Calculated properties

We ran r2SCAN on tantalum trialuminide (#139) (tI8 D0₂₂, shear loading on (001) toward [110], all other stresses relaxed) (remark: past the first instability in r2SCAN) and found that its ΔV/V0 at shear strain γ = 21% is 3.8 %, its ΔV/V0 at shear strain γ = 24.5% is 5.0 %, its ΔV/V0 at shear strain γ = 28% is 6.2 %, its ΔV/V0 at shear strain γ = 31.5% is 7.4 % and its ΔV/V0 at shear strain γ = 35% is 8.5 %.
When nickel monosilicide (#62) (MnP-type structure with b < a < c, equitriaxial tensile stress) is calculated with r2SCAN, the dilatation (V − V0)/V0 at mean linear strain εm = 0.8% is 2.4 %, the dilatation (V − V0)/V0 at mean linear strain εm = 2% is 6.1 %, the dilatation (V − V0)/V0 at mean linear strain εm = 4% is 12.5 % and the dilatation (V − V0)/V0 at mean linear strain εm = 6% is 19.1 %.
We ran r2SCAN on InAs (F-43m) (under a constant hydrostatic pressure of 4 GPa, in tension along [100], other stresses relaxed, stress and strain counted from the hydrostatic state) and found that its ΔV/V0 at 1% tensile strain is 0.2 %, its ΔV/V0 at 2.5% tensile strain is 0.6 %, its ΔV/V0 at 5% tensile strain is 1.1 %, its ΔV/V0 at 7.5% tensile strain is 1.8 %, its ΔV/V0 at 10% tensile strain is 2.4 % and its ΔV/V0 at 12.5% tensile strain is 3.2 %.
We ran r2SCAN on beryllium selenide (#216) (shear plane (111), shear direction [1-10], remaining stresses zero) and found that its ΔV/V0 at shear strain γ = 21% is -0.3 %, its ΔV/V0 at shear strain γ = 24.5% is -0.5 %, its ΔV/V0 at shear strain γ = 28% is -0.8 %, its ΔV/V0 at shear strain γ = 31.5% is -1.1 %, its ΔV/V0 at shear strain γ = 35% is -1.3 % and its ΔV/V0 at shear strain γ = 36.8% is -1.3 %.
We ran r2SCAN on Cu6Sn5 (#15) (η′-phase structure, axes b < c < a, β = 98°, in shear on (110) along [1-10], other stresses relaxed) and found that its ΔV/V0 at shear strain γ = 19.2% is 2.5 % and its ΔV/V0 at shear strain γ = 21% is 2.9 %.
When vanadium nitride (#225) ([100] tensile deformation with full transverse and shear relaxation) is calculated with r2SCAN (remark: in r2SCAN the structure is unstable, or nearly so, even before it's strained; run without spin, though a magnetic state lies lower at the highest stress), the ΔV/V0 at 15% tensile strain is 9.4 %, the ΔV/V0 at 17.5% tensile strain is 11.0 % and the ΔV/V0 at 20% tensile strain is 12.8 %.
We ran r2SCAN on an ordered alloy formed by replacing 1 out of every 8 N atoms with O in titanium nitride (#225) (neutral Ti8N7O cell of symmetry Fm-3m, in tension along [100], other stresses relaxed) and found that its ΔV/V0 at 1% tensile strain is 0.6 %, its ΔV/V0 at 2.5% tensile strain is 1.6 %, its ΔV/V0 at 5% tensile strain is 3.2 %, its ΔV/V0 at 7.5% tensile strain is 4.8 %, its ΔV/V0 at 10% tensile strain is 6.5 % and its ΔV/V0 at 11.2% tensile strain is 7.3 %.
We ran r2SCAN on cadmium telluride (#216) ([211] tensile deformation with full transverse and shear relaxation) and found that its ΔV/V0 at 1% tensile strain is 0.3 %, its ΔV/V0 at 2.5% tensile strain is 0.8 %, its ΔV/V0 at 5% tensile strain is 1.6 %, its ΔV/V0 at 7.5% tensile strain is 2.4 %, its ΔV/V0 at 10% tensile strain is 3.1 % and its ΔV/V0 at 12.5% tensile strain is 4.0 %.
We ran r2SCAN on barium titanate (#99) (tetragonal perovskite, sheared along [101] on the (010) plane, otherwise stress-free) (remark: in r2SCAN the structure is unstable, or nearly so, even before it's strained; the structure may change to another form before the highest stress) and found that its ΔV/V0 at shear strain γ = 31.5% is 17.7 %, its ΔV/V0 at shear strain γ = 35% is 19.2 % and its ΔV/V0 at shear strain γ = 35.9% is 19.6 %.
We ran r2SCAN on zirconium nitride (#225) (relaxed [111] tensile loading at a fixed hydrostatic pressure of 8 GPa, with the pressurized crystal as the stress and strain reference) (remark: past the first instability in r2SCAN) and found that its ΔV/V0 at 22.5% tensile strain is 12.0 %, its ΔV/V0 at 25% tensile strain is 13.8 %, its ΔV/V0 at 27.5% tensile strain is 15.7 %, its ΔV/V0 at 30% tensile strain is 17.6 %, its ΔV/V0 at 32.5% tensile strain is 19.6 % and its ΔV/V0 at 35% tensile strain is 21.7 %.
When tungsten carbide (#187) (WC prototype, [0001] tensile loading, all other stresses zero) is calculated with r2SCAN, the ΔV/V0 at 1% tensile strain is 0.6 %, the ΔV/V0 at 2.5% tensile strain is 1.6 %, the ΔV/V0 at 5% tensile strain is 3.4 %, the ΔV/V0 at 7.5% tensile strain is 5.0 %, the ΔV/V0 at 10% tensile strain is 6.7 % and the ΔV/V0 at 12.5% tensile strain is 8.5 %.
We ran r2SCAN on Ge3N4 (P63/m) (β-Si3N4-type structure, in tension along [0001], other stresses relaxed) and found that its ΔV/V0 at 15% tensile strain is 7.8 %, its ΔV/V0 at 17.5% tensile strain is 8.8 %, its ΔV/V0 at 20% tensile strain is 8.9 %, its ΔV/V0 at 22.5% tensile strain is 9.1 % and its ΔV/V0 at 25% tensile strain is 9.0 %.
When zirconium carbide (#225) (shear plane (110), shear direction [1-10], remaining stresses zero) is calculated with r2SCAN (remark: past the first instability in r2SCAN), the ΔV/V0 at shear strain γ = 35% is 14.0 %.
When chromium disilicide (#180) (C40, tension ∥ [2-1-10], all other σij = 0) is calculated with r2SCAN, the ΔV/V0 at 1% tensile strain is 0.7 %, the ΔV/V0 at 2.5% tensile strain is 1.7 %, the ΔV/V0 at 5% tensile strain is 3.5 %, the ΔV/V0 at 7.5% tensile strain is 5.3 %, the ΔV/V0 at 10% tensile strain is 7.2 % and the ΔV/V0 at 12.5% tensile strain is 9.1 %.
When aluminum arsenide (#216) ([100] compression with full transverse and shear relaxation) is calculated with r2SCAN, the (V − V0)/V0 at 0.8% strain in compression is -0.3 %, the (V − V0)/V0 at 2% strain in compression is -0.7 %, the (V − V0)/V0 at 4% strain in compression is -1.4 %, the (V − V0)/V0 at 6% strain in compression is -2.0 %, the (V − V0)/V0 at 8% strain in compression is -2.6 % and the (V − V0)/V0 at 10% strain in compression is -3.3 %.
When WSi2 (I4/mmm) (C11b structure, in tension along [111], other stresses relaxed) is calculated with r2SCAN, the ΔV/V0 at 1% tensile strain is 0.7 %, the ΔV/V0 at 2.5% tensile strain is 1.8 %, the ΔV/V0 at 5% tensile strain is 3.6 %, the ΔV/V0 at 7.5% tensile strain is 5.4 % and the ΔV/V0 at 10% tensile strain is 7.0 %.
When molybdenum disulfide (#194) (2H structure, tensile strain applied along [0001], other strain components free to relax) is calculated with r2SCAN+rVV10, the ΔV/V0 at 1% tensile strain is 0.9 %, the ΔV/V0 at 2.5% tensile strain is 2.4 %, the ΔV/V0 at 5% tensile strain is 4.8 %, the ΔV/V0 at 7.5% tensile strain is 7.2 %, the ΔV/V0 at 8.8% tensile strain is 8.4 % and the ΔV/V0 at 10% tensile strain is 9.7 %.
When BAs (F-43m) (in biaxial tension in (100), equal strains in the plane, free along its normal) is calculated with r2SCAN, the volume strain εV at 0.8% in-plane biaxial strain is 1.2 %, the volume strain εV at 2% in-plane biaxial strain is 3.1 %, the volume strain εV at 4% in-plane biaxial strain is 6.2 %, the volume strain εV at 6% in-plane biaxial strain is 9.2 %, the volume strain εV at 8% in-plane biaxial strain is 12.3 % and the volume strain εV at 10% in-plane biaxial strain is 15.2 %.
When ZrO2 (Pca21) (polar orthorhombic structure, axes b < c < a, in tension along [100], other stresses relaxed) is calculated with r2SCAN, the ΔV/V0 at 5.6% tensile strain is 4.4 %, the ΔV/V0 at 6.2% tensile strain is 7.8 % and the ΔV/V0 at 7.5% tensile strain is 8.8 %.
We ran r2SCAN on ScN (Fm-3m) (in tension along [111], other stresses relaxed) and found that its ΔV/V0 at 1% tensile strain is 0.7 %, its ΔV/V0 at 2.5% tensile strain is 1.7 %, its ΔV/V0 at 5% tensile strain is 3.6 % and its ΔV/V0 at 7.5% tensile strain is 5.5 %.
When trinickel silicide (#221) (L1₂, (111) plane, [11-2] shear direction, other stresses zero) is calculated with r2SCAN (remark: past the first instability in r2SCAN), the ΔV/V0 at shear strain γ = 7% is 0.2 %, the ΔV/V0 at shear strain γ = 10.5% is 0.4 %, the ΔV/V0 at shear strain γ = 14% is 0.6 %, the ΔV/V0 at shear strain γ = 14.9% is 0.7 %, the ΔV/V0 at shear strain γ = 15.8% is 0.7 % and the ΔV/V0 at shear strain γ = 17.5% is 0.8 %.
We ran r2SCAN on nickel germanide (#62) (MnP-type phase, cell edges b < a < c, stretched along [010] with zero transverse and shear stresses) and found that its ΔV/V0 at 1% tensile strain is 0.3 %, its ΔV/V0 at 2.5% tensile strain is 0.7 %, its ΔV/V0 at 5% tensile strain is 1.3 %, its ΔV/V0 at 7.5% tensile strain is 2.1 %, its ΔV/V0 at 8.8% tensile strain is 2.5 % and its ΔV/V0 at 10% tensile strain is 2.9 %.
When lithium niobate (#161) (LiNbO3-type, equibiaxial tensile strain in the (11-20) plane, relaxed along the plane normal) is calculated with r2SCAN (remark: past the first instability in r2SCAN), the volume strain εV at 16% in-plane biaxial strain is 24.2 %.
We ran r2SCAN on an ordered alloy formed by replacing 1 out of every 16 Ge atoms with Al in germanium (#227) (charge-neutral Ge15Al cell with F-43m symmetry, sheared on the (111) plane in the [11-2] direction, remaining stresses relaxed to zero) and found that its ΔV/V0 at shear strain γ = 1.4% is 0.0 %, its ΔV/V0 at shear strain γ = 3.5% is 0.0 %, its ΔV/V0 at shear strain γ = 7% is 0.0 %, its ΔV/V0 at shear strain γ = 10.5% is -0.1 %, its ΔV/V0 at shear strain γ = 14% is -0.2 % and its ΔV/V0 at shear strain γ = 17.5% is -0.5 %.
When Ni2Al3 (#164) (D5₁₃ lattice, pulled along [10-10], other five stress components held at zero) is calculated with r2SCAN, the ΔV/V0 at 15% tensile strain is 7.4 %, the ΔV/V0 at 17.5% tensile strain is 8.3 %, the ΔV/V0 at 20% tensile strain is 8.9 % and the ΔV/V0 at 22.5% tensile strain is 9.3 %.
We ran r2SCAN on IrSi (Pnma) (MnP-type structure, axes b < a < c, in tension along [100], other stresses relaxed) and found that its ΔV/V0 at 1% tensile strain is 0.3 %, its ΔV/V0 at 2.5% tensile strain is 0.9 %, its ΔV/V0 at 3.8% tensile strain is 1.3 %, its ΔV/V0 at 4.4% tensile strain is 1.5 %, its ΔV/V0 at 5% tensile strain is 1.7 % and its ΔV/V0 at 5.6% tensile strain is 1.9 %.
When gallium nitride (#216) ([100] tensile deformation with full transverse and shear relaxation) is calculated with r2SCAN, the ΔV/V0 at 15% tensile strain is 6.0 %, the ΔV/V0 at 17.5% tensile strain is 7.4 %, the ΔV/V0 at 20% tensile strain is 9.0 %, the ΔV/V0 at 22.5% tensile strain is 10.7 %, the ΔV/V0 at 25% tensile strain is 12.5 % and the ΔV/V0 at 27.5% tensile strain is 14.4 %.
We ran r2SCAN on IrAl3 (#194) (Na3As prototype, [0001] tensile loading, all other stresses zero) and found that its ΔV/V0 at 15% tensile strain is 12.0 % and its ΔV/V0 at 17.5% tensile strain is 14.1 %.
We ran r2SCAN on titanium aluminide (#123) (L1_0 structure, uniaxial compression along [110], other stresses relaxed) and found that its (V − V0)/V0 at 12% strain in compression is -6.3 %.